Task: estimate the PET-MAD-S 1.6 (machine-learned potential) result for the neutral point defect Li_Hg in LiHg₂Bi (Fm3̄m, #225) (32-atom cell, from the pure elements).
Answer: formation energy -0.7 eV